Calculated properties

According to DFT-r2SCAN, kesterite Cu2S4SnZn ((001) plane strained biaxially by +1%) has a strain component in the direction normal to (001) of -1.234 %. According to DFT-PBE, NaCrN2 in I-42d (-1.6% biaxial strain in the (001) plane) has a strain component in the direction normal to (001) of 1.904 %. According to DFT (LDA), MnCoPt3Ni3 intermetallic in No. 115 ((001) plane strained biaxially by -0.75%) has a strain component in the direction normal to (001) of 0.833 %. At the DFT-r2SCAN level, ScGaAl2P4 (scandium gallium aluminum phosphide) in No. 123 ((001) plane strained biaxially by +1%) shows a strain component in the direction normal to (001) of -0.676 %.